| crystal | space group | system | functional | defect formation energy [eV] |
|---|---|---|---|---|
| Sr₂SiS₄ | Ama2, orthorhombic | neutral vacant Si site (Va_Si), 28-atom supercell, elemental reference states | r²SCAN | 5.00 |
| WCo2Pt | I-4m2 | neutral W vacancy, 36-atom cell, from the pure elements | r²SCAN | 1.78 |